Computed values

Task: estimate the PBEsol result for a single adatom of Mo on Ta(110) with one quarter of its top-layer sites taken by Ti (remark: the added element's arrangement is assumed).
Answer: distance to the nearest Ta atom (at its lowest site) 2.45 Å, height above the clean surface's outermost atom (at its lowest site) 1.65 Å, Bader charge (at its lowest site) -0.54 e and magnitude of its Hirshfeld spin moment (at its lowest site) 0.00 μB